{"compound": "Na₂P₂Rb₂Se₆", "space_group": "C2/m, No. 12", "method": "r²SCAN+rVV10", "electron density of states mass [m_e]": 0.97, "effective density of conduction states at 300 K [per cm³]": 2.4e+19, "distance to the next conduction band [eV]": 0.40, "hole mass [m_e]": 1.8, "hole density of states mass [m_e]": 3.8, "effective density of valence states at 300 K [per cm³]": 1.8e+20}